Simulation summary

AlNaRb2F6 in #164 by hybrid DFT (HSE06) => computed Eg 8.13 eV
Bi3Sr6IBr2 in #12 by DFT-PBEsol => polycrystalline P-wave velocity 2.753 km/s, transverse elastic wave velocity in the polycrystal 1.564 km/s, elastic Debye temperature θD 154.8 K
Pt5SiP in #123 by MACE-MPA-0 (machine-learned potential) (remark: without LO-TO splitting) => maximum zone-center phonon frequency (no LO-TO splitting) 379 cm⁻¹
Mn2Ni3Co in #156 by DFT (r2SCAN) => electronic density of states near the Fermi level (within about 0.2 eV) 1.064 states/eV per atom, spin polarization P close to the Fermi level -43.21 %, maximum local spin moment 3.257 Bohr magnetons
Pt2YCa in #123, +1.5% uniaxial strain along [001] by hybrid DFT (HSE06) => lowest optical phonon frequency at Γ (imaginary shown as negative) 69.03 cm⁻¹
SnSi4C5 in #160 by DFT (LDA) (remark: doubtful: it includes the strain energy of another functional's geometry) => formation energy 0.08 eV/atom
Pt4AlGa3 in Im-3m by DFT (LDA) (remark: doubtful: it includes the strain energy of another functional's geometry) => formation energy -0.58 eV/atom
zincblende ZnS, +0.8% biaxial strain in the (110) plane by vdW-DF3-opt1 => E_strained − E_unstrained 1.089 meV atom⁻¹, mean in-plane stress σ∥ (positive = tensile) 1.149 GPa
ZnBe2SSe2 in #36 by DFT (r2SCAN) => mean atomic volume 17.9 Å³/atom
HfCo2Si2 in #139, +1.2% shear strain between [100] and [001] by MACE-MPA-0 (machine-learned potential) => lowest optical phonon frequency at Γ (imaginary shown as negative) 100.7 cm⁻¹
NiAs-type SnCu in P63/mmc, +2.4% biaxial strain in the (10-10) plane by DFT (r2SCAN) => unit cell dimension c 5.133 Å, D_calc 7.957 g/cc, average nearest-neighbor distance 2.636 Å, minimum first-shell distance around Sn 2.706 Å, first-shell Sn bond distance (max.) 2.716 Å, strain component in the direction normal to (10-10) -2.432 % [experiment: unstrained SnCu (NiAs type, P63/mmc): a = 4.198, c = 5.096 Å (298 K)]
RuYNaH6 in #216 by GW (G0W0 from r2SCAN) => computed Eg 3.95 eV
RbIrSe2 in R-3m by PET-OMat-S+D3(BJ) (machine-learned potential) => compression modulus 59 GPa
MgPb2Se3 in P-3m1, +2.4% biaxial strain in the (0001) plane, other dimensions held by DFT (r2SCAN) => harmonic mean of the directional hole effective masses 0.223 mₑ, E_strained − E_unstrained 10.98 meV atom⁻¹, mean in-plane stress σ∥ (positive = tensile) 2.683 GPa
ScCuOS in R-3m by DFT-PBEsol (remark: without LO-TO splitting) => maximum zone-center phonon frequency (no LO-TO splitting) 501 cm⁻¹
CSe in #62 by r2SCAN+D3(BJ) => computed minimum direct energy gap 2.751 eV